Calculated properties

Q: What does vdW-DF3-opt1 give for LiAg2NbSe2S2 [P2]?
A: The LiAg$_{2}$NbSe$_{4}$–LiAg$_{2}$NbS$_{4}$ mixing energy (P$\bar{4}$2m endmembers as reference) is -3.213 meV/atom.